First-principles data

DFT-PBEsol run on orthorhombic MnGaSi (space group Pnma) finished: lowest optical phonon at the zone centre (negative if imaginary) = 139.1 cm⁻¹
DFT-r2SCAN run on rhombohedral Zr2Ti2Ru3N7 (space group R3m), -0.5% biaxial strain in the (0001) plane finished: volume = 10.3 Å³ per atom
rMS-RPBEl run on cubic Ti7AlN2 (space group Fm-3m) finished: density of states within about 0.2 eV of the Fermi level = 1.020 states/eV per atom
MACE-MPA-0 (machine-learned potential) run on tetragonal Ta3Co2Cu (space group P4/mmm) finished: bulk modulus = 181 GPa
DFT-r2SCAN run on trigonal VWAl (space group P3m1) finished: lattice constant a = 4.355 Å, lattice constant c = 2.683 Å, density = 9.866 g/cm³, mean distance to the nearest neighbour = 2.638 Å
LDA (VWN) run on hexagonal Hf2RuAl3 (space group P6_3/mmc) finished: density of states within about 0.4 eV of the Fermi level = 0.775 states/eV per atom
DFT-HSE06 run on trigonal diiron silicide (Fe2Si) (space group P-3m1), -0.8% uniaxial strain along [0001] finished: calculated band gap = 0.00 eV
DFT-r2SCAN run on hexagonal Re3Fe (space group P6_3/mmc) finished: density of states within about 0.2 eV of the Fermi level = 0.811 states/eV per atom, spin polarisation near the Fermi level = -46.90 %
DFT-r2SCAN run on orthorhombic ordered Sc0.6In0.2Ga0.2N (space group Imm2), -4.5% biaxial strain in the (001) plane finished: volume = 10.6 Å³ per atom
rVV10 run on monoclinic C7H8N4O (space group P2_1) finished: bulk modulus = 14 GPa
DFT-PBEsol run on Y2Mn3CoSn4 (space group P-4m2) finished: density of states within about 0.2 eV of the Fermi level = 0.691 states/eV per atom, spin polarisation near the Fermi level = 1.61 %, largest spin moment on one atom = 2.868 μB
DFT-r2SCAN run on hexagonal MgZrTe2 (space group P6_3/mmc), at 0.5 GPa finished: electron effective mass = 0.63 electron masses